When Sc24Mg8B32F3 (P3m1) is calculated with r²SCAN, the rigidity modulus is 71 GPa and the tensile modulus is 177 GPa.